Calculated properties

PET-OMat-S (machine-learned potential) run on orthorhombic Co₃NiAl₆ (Amm2) finished: lowest Γ-point phonon frequency excluding acoustic modes (imaginary reported as negative) = 113.8 cm-1
GFN1-xTB (tight binding) run on trigonal MoW₃S₇Te (P3m1) (remark: doubtful: it relaxed to a cell whose proportions differ from the given one's by over 8%) finished: lowest Γ-point phonon frequency excluding acoustic modes (imaginary reported as negative) = 15.16 cm-1